Calculated properties

formula  system  method  remark  result
V_Ga close to the interface of amorphous SiO2 deposited on amorphous InGaZnO4  2.6 Å into the amorphous InGaZnO4 from interface 1  TASK  one site in one model; a metastable level in HSE06; the glass itself may hold the carrier; includes a wider rearrangement of the stack; the same calculation in HSE06 missed its lab check  (0/-1) charge transition level above the a-InGaZnO4 VBM 0.12 eV; (-1/-2) charge transition level above the a-InGaZnO4 VBM 0.70 eV; (-2/-3) charge transition level above the a-InGaZnO4 VBM 0.51 eV
Ga on Hf's site near the interface of amorphous HfO2 on amorphous InGaZnO4  0.6 Å into the amorphous HfO2 from interface 2, at a site bonded to 8 O  HISS  one site in one model; a metastable level in HSE06; the same calculation in HSE06 missed its lab check  (0/-1) charge transition level above the a-InGaZnO4 VBM 1.81 eV